With MACE-MPA-0 (machine-learned potential), we obtain for Ge3Sn [I-42d, no. 122] (remark: doubtful: the cell and its end members may not have kept one structure) an alloy formation energy referenced to the I41/amd phases of tin and germanium of 2.299 meV/atom.